- ordered Sb₂Se₀.₂₅S₁.₂₅Te₁.₅ (space group No. 6): PET-OMat-S+D3(BJ) (machine-learned potential) Hill-averaged shear modulus GH 15.47 GPa, Hill-averaged Young's modulus 39.42 GPa, Hill-averaged Poisson ratio 0.274, isotropic aggregate VP 2.910 km s⁻¹, polycrystalline transverse sound velocity 1.623 km s⁻¹, Debye temperature ΘD from the average sound velocity 177.2 K
- La₂Ni₃MnSi₄ (lanthanum nickel manganese silicide) (space group No. 115), fixed La₂Ni₃MnGe₄ cell: PET-OMat-S (machine-learned potential) Hill-averaged shear modulus GH 46.66 GPa, Hill-averaged Young's modulus 117.0 GPa, C11 139.0 GPa, C12 33.40 GPa, C13 60.39 GPa, C33 125.9 GPa
- Ga3AlNP3 (space group Amm2): r2SCAN meta-GGA Hill-averaged shear modulus GH 63.83 GPa, Hill-averaged Young's modulus 158.8 GPa, Hill-averaged Poisson ratio 0.244, Vickers hardness HV from an empirical formula 9.638 GPa, isotropic aggregate VP 6.828 km s⁻¹, polycrystalline transverse sound velocity 3.975 km s⁻¹
- Ga₃PAs₂ (space group No. 119), fixed In₃PAs₂ cell: DFT (PBEsol) Hill-averaged shear modulus GH 31.21 GPa, Hill-averaged Young's modulus 61.90 GPa, C11 63.67 GPa, C12 -5.11 GPa, C13 1.98 GPa, C33 57.62 GPa
- HfGeO4 (space group I41/amd): r2SCAN meta-GGA Hill-averaged shear modulus GH 95.55 GPa, Hill-averaged Young's modulus 250.7 GPa, C11 395.1 GPa, C12 84.10 GPa, C13 148.5 GPa
- LaMn2 (space group Fd-3m), on the lattice of LaAl2: SevenNet-l3i5 (machine-learned potential) Hill-averaged shear modulus GH 3.49 GPa, Hill-averaged Young's modulus 10.08 GPa, C11 32.03 GPa, C12 30.31 GPa, C44 7.96 GPa, Hill-averaged Poisson ratio 0.446
- MgCo₄In₃ intermetallic (space group No. 123): MACE-MPA-0 (machine-learned potential) Hill-averaged shear modulus GH 57.09 GPa, Hill-averaged Young's modulus 146.8 GPa, C11 212.1 GPa, C12 35.59 GPa, C13 94.57 GPa, C33 153.7 GPa
- ordered Cd₀.₂₅Hg₀.₇₅Te (space group No. 160): Stillinger-Weber (force field) Hill-averaged shear modulus GH 15.70 GPa, Hill-averaged Young's modulus 41.92 GPa, C11 65.41 GPa, C12 32.02 GPa, C13 29.73 GPa, C33 67.56 GPa
- CsInSe2 (space group C2/c): SevenNet-l3i5+D3(BJ) (machine-learned potential) Hill-averaged shear modulus GH 5.65 GPa, Hill-averaged Young's modulus 14.88 GPa, Hill-averaged Poisson ratio 0.316, isotropic aggregate VP 2.142 km s⁻¹, polycrystalline transverse sound velocity 1.111 km s⁻¹, Debye temperature ΘD from the average sound velocity 111.3 K
- LiMgSeH (space group No. 166): PET-OMat-S (machine-learned potential) Hill-averaged shear modulus GH 10.13 GPa, Hill-averaged Young's modulus 27.11 GPa, C11 49.28 GPa, C12 31.51 GPa, C13 15.85 GPa, C33 35.69 GPa
- TaCoNiAl intermetallic (space group No. 216): PET-OMat-S (machine-learned potential) Hill-averaged shear modulus GH 38.19 GPa, Hill-averaged Young's modulus 107.6 GPa, C11 215.9 GPa, C12 186.5 GPa, C44 70.71 GPa, Hill-averaged Poisson ratio 0.409
- PdFe₁₅ intermetallic (space group No. 221): MACE-MPA-0 (machine-learned potential) Hill-averaged shear modulus GH 85.86 GPa, Hill-averaged Young's modulus 223.2 GPa, C11 255.6 GPa, C12 150.6 GPa, C44 119.4 GPa, Hill-averaged Poisson ratio 0.300
- FeCo9Pt2 (space group P3m1): EAM (force field) Hill-averaged shear modulus GH 55.52 GPa, Hill-averaged Young's modulus 151.7 GPa, C11 248.3 GPa, C12 169.6 GPa, C13 135.7 GPa, C33 331.3 GPa
- Li₃PSe₄ (space group No. 31): PET-OMAD-S (machine-learned potential) Hill-averaged shear modulus GH 10.04 GPa, Hill-averaged Young's modulus 26.76 GPa, Hill-averaged Poisson ratio 0.332, isotropic aggregate VP 3.436 km s⁻¹, polycrystalline transverse sound velocity 1.723 km s⁻¹, Debye temperature ΘD from the average sound velocity 203.6 K
- VWAs₂ (vanadium tungsten arsenide) (space group No. 26): MACE-MPA-0 (machine-learned potential) Hill-averaged shear modulus GH 93.75 GPa, Hill-averaged Young's modulus 237.6 GPa, Hill-averaged Poisson ratio 0.267, isotropic aggregate VP 5.413 km s⁻¹, polycrystalline transverse sound velocity 3.050 km s⁻¹, Debye temperature ΘD from the average sound velocity 402.2 K
- LaOsAl₄ intermetallic (space group No. 51): PET-OMat-S (machine-learned potential) Hill-averaged shear modulus GH 52.08 GPa, Hill-averaged Young's modulus 130.7 GPa, Hill-averaged Poisson ratio 0.255, isotropic aggregate VP 5.065 km s⁻¹, polycrystalline transverse sound velocity 2.905 km s⁻¹, Debye temperature ΘD from the average sound velocity 356.3 K